| Compound | Space group | Theory | Enthalpy of formation [eV per atom] |
|---|---|---|---|
| Ti3AlC2 | P63/mmc | r2SCAN+rVV10 | -0.9 |
| Ni2ScSbO6 | R3 | r2SCAN | -2.0 |